r2SCAN-D4/SMD//B3LYP-D4 run on aqueous-phase Si–H bond rupture in the hydrogen-rich nitride or polysilazane model SiH2(NH2)–H induced by OH⁻, 3 added explicit waters, c(etchant) = 1 mol/L, along the associative path (remark: this method missed its lab check) finished: Gibbs energy of the third reaction intermediate (adduct) minus the summed Gibbs energies of the individual reactants at 25 °C = 6.0 kJ/mol, G_rel of the 4th TS (Si–H bond-breaking step, 25 °C, separated reactants as reference) = 32.6 kJ/mol, free energy of the fourth intermediate referenced to the isolated reactants, bond broken with a new group on the centre, T = 25 °C = 0.1 kJ/mol, Gibbs energy of the fifth transition state relative to the separated reactants (Si-N breaks and 2 H transfers, 25 °C) = 0.1 kJ/mol, relative Gibbs energy of the post-reaction complex (25 °C, separated reactants as zero) = -84.4 kJ/mol